reaction H2* + Cl* → HCl* + H* on Si-terminated tetragonal WSi2(112) precovered with 8.0 Cl per nm², cell cross-section 1.24 nm^2 by rev-vdW-DF2 (remark: the layer has a lower arrangement that the search missed; the barrier may be too high, as the path starts above the reactants' lowest state; the surface itself rearranges; may include a further rebuilding of the surface; DFT didn't follow the whole path) => hydrogen–hydrogen distance in the transition structure (bond being broken) 0.98 Å, H–Cl distance in the transition state, forming bond 1.63 Å, abs(ν_imag) at the TS, rigid slab 563 cm-1, Bader charge on the adsorbate in the transition state (net) -0.51 e, E_ZPE(TS) − E_ZPE(IS) 0.04 eV